PBEsol+DMFT gives NiZnAs (F-43m, No. 216) a largest lasting moment of a d shell in the paramagnet of 0.043 μB, a largest instantaneous moment of a d shell of 0.944 μB and a mass enhancement of the quasiparticles of 1.153.